DFT results

gas-phase dissociative ionization e⁻ + OSiMe3 → SiMe3⁺ + O + 2 e⁻, parent molecule: trimethylsiloxyl radical by ωB97M-V//ωB97X-D3(BJ) (remark: not checked against measurements) → thermochemical threshold energy at 0 K 11.11 eV
gas-phase dissociative ionization e⁻ + ZnHEt → ZnEt⁺ + H + 2 e⁻ by r²SCAN-D4//ωB97X-D3(BJ) (remark: not checked against measurements) → thermochemical threshold energy at 0 K 10.31 eV
dissociative electron attachment to gas-phase CrO(OH) forming OH⁻ and CrO by CCSD(T)//ωB97X-D3(BJ) (remark: not checked against measurements; some of this molecule's thresholds have a large triples correction) → thermochemical threshold energy at 0 K 3.05 eV
gas-phase electron-impact dissociative ionization (LiBr)2 + e⁻ → LiBr⁺ + LiBr + 2e⁻ by B2GP-PLYP-D3(BJ)//ωB97X-D3(BJ) (remark: not checked against measurements) → thermochemical threshold energy at 0 K 11.09 eV